Simulation summary

reaction Ru(tmm)(CO)* → Ru(tmm)* + CO* on Ru(0001), tmm: trimethylenemethane by harmonic transition-state theory on optB88-vdW//rev-vdW-DF2 (remark: the same calculation in rev-vdW-DF2 missed its lab check on barriers) -> log10 of the forward rate constant in s⁻¹ (200 °C) 8.3, log10 of the forward rate constant in s⁻¹ (300 °C) 9.1, log10 of the forward rate constant in s⁻¹ (400 °C) 9.7, log10 of the backward rate constant in s⁻¹ (300 °C, per site at unit coverages) 10.6